Calculated properties

[DD-r2SCANH] Zn2WO4 in C2/c, monoclinic: calculated largest gap near EF = 2.166 eV, calculated energy gap between occupied and unoccupied states = 2.166 eV
[rev-vdW-DF2] K4H4Se2Mo5O23 in C2, N substituting for O (site 1 of 24), 1 in 46: net spin magnetization integrated over the cell = 1.006 Bohr magnetons, highest spin moment of any atom = 0.621 Bohr magnetons
[r²SCAN] SrB2PtO6 in R-3, rhombohedral: unit-cell parameter a = 4.860 Å, cell parameter along the c axis = 16.91 Å
[r2SCAN0] WMoSTe3 in P3m1, trigonal, Br_S (next to 3 Mo), 1 of 6 replaced: calculated largest gap near EF = 0.454 eV, calculated energy gap between occupied and unoccupied states = 0.000 eV
[PBEsol] LaYPdCu(1 1 0) surface in F-43m, cubic, 7.5 Å thick: calculated band-gap energy = 0.00 eV
[r²SCAN] Mg2Au4AgAl in R-3m, rhombohedral: D(E) averaged from about 0.4 eV below to about 0.4 eV above EF = 0.248 states/eV per atom
[r²SCAN] Mg3AuAg2(1 1 0) surface in P4/mmm, tetragonal, 9.3 Å thick (remark: doubtful): D(E) averaged from about 0.2 eV below to about 0.2 eV above EF = 0.295 states/eV per atom
[LDA] Mg2Zn3S2Te3 in Cm, monoclinic, v_Zn⁰ (site 2 of 3), 30-atom supercell (remark: doubtful: the moment doesn't fit the electron count, so bands are partly filled on this k-mesh): net spin magnetization integrated over the cell = 0.691 Bohr magnetons, highest spin moment of any atom = 0.114 Bohr magnetons
[r²SCAN] Sc3Fe8Ga in Cm, monoclinic, Co_Fe (site 1 of 4), 1 of 24 replaced: D(E) averaged from about 0.4 eV below to about 0.4 eV above EF = 0.695 states/eV per atom, spin polarisation in the vicinity of the Fermi level = -36.06 %, net spin magnetization integrated over the cell = 47.15 Bohr magnetons, highest spin moment of any atom = 2.566 Bohr magnetons
[MACE-MPA-0 (machine-learned potential)] Ni4CuAl5 in P4/mmm, tetragonal: E_form = -0.57 eV/atom
[r2SCAN+D3(BJ)] Sn2S3Se in Cm, monoclinic: unit-cell parameter a = 13.65 Å, b-axis length = 3.702 Å, cell parameter along the c axis = 6.404 Å, calculated density = 4.789 g/cm^3, mean NN distance = 2.592 Å, lattice angle β of the conventional cell = 117.9 °
[r²SCAN] Nb3VO8 in Pm, monoclinic: magnetic moment = 0.25 μ_B/atom